First-principles data

HSE06 predicts that Cr substituting for Mn in MnRu2Sb [Fm-3m] (1 in 8) has an average DOS within approximately ±0.4 eV of the Fermi level of 0.271 states/eV per atom, a spin polarization P close to the Fermi level of 66.17 %, a cell spin magnetic moment of 32.23 μ_B and a highest spin moment of any atom of 4.154 μ_B.

BEEF-vdW predicts that a substitutional thallium impurity at the aluminum site (Tl_{Al}) in La5Ag4Al [P4/mmm, #123] (1 out of 4) has an average DOS within approximately ±0.4 eV of the Fermi level of 1.113 states/eV per atom.

PBEsol gives BaPd2Al [R-3m, #166] an average DOS within approximately ±0.4 eV of the Fermi level of 0.471 states/eV per atom.

LAK gives Ge6SiC [R3m, #160] an average DOS within approximately ±0.4 eV of the Fermi level of 0.057 states/eV per atom.